Au2AgIn in No. 156 by PBEsol (remark: doubtful) → near-Fermi-level density of states (DOS, window half-width ≈ 0.2 eV) 0.242 states/eV per atom
TiBr2 in No. 225 by PET-OMat-S (machine-learned potential) (remark: without LO-TO splitting) → maximum zone-center phonon frequency (no LO-TO splitting) 158 cm-1